Calculated properties

In the lab, Ti2Rh (phase not stated) shows a band gap of 0 eV (a metal, no gap).
Q: What does GW (G₀W₀@PBEsol) give for Ti2Rh [I4/mmm, #139]?
A: The computed band gap is 0.00 eV.

Task: estimate the r²SCAN+rVV10 result for Ag2AlBO4 [I-4, #82].
Answer: computed band gap 1.25 eV